Calculated properties

SevenNet-l3i5 (machine-learned potential) predicts that In$_{2}$CO [P$\bar{6}$m2, hexagonal] has an elastic modulus C$_{44}$ of 56.07 GPa, a polycrystalline Poisson's ratio ν (Hill average) of 0.329, a longitudinal acoustic velocity (polycrystalline average) of 5.008 km s⁻¹, a polycrystalline transverse sound velocity of 2.531 km s⁻¹ and a Debye temperature Θ$_{D}$ from the average sound velocity of 337.0 K.
MS2 predicts that ordered Si$_{1.5}$Ge$_{0.5}$C [Imm2, orthorhombic] has an electronic density of states near the Fermi level (within about 0.2 eV) of 0.128 states/eV per atom.